clean TiN(100) slab versus an a-Si3N4 slab with mixed termination (4.3 NH2 + 4.3 NH per nm²), initial uptake of bis(ethylcyclopentadienyl)ruthenium after the inhibitor butylamine (100 Pa; a full layer wherever it stays), precursor at 10 Pa by transition-state theory on r²SCAN+rVV10 (no better than guessing on published processes) (remark: this method missed its lab check on sticking probabilities; first steps on ideal surfaces, not a film's selectivity; one patch of a glass that a learned potential made; the slab has a lower form; this approach missed its lab check on selectivity; uptake on Si3N4 is rough; uptake on TiN(100) is rough) => log₁₀ of the uptake selectivity ratio, TiN(100) over Si3N4, at 150 °C -7.3, log₁₀ of the uptake selectivity ratio, TiN(100) over Si3N4, at 250 °C -6.6, log₁₀ of the uptake selectivity ratio, TiN(100) over Si3N4, at 350 °C -4.8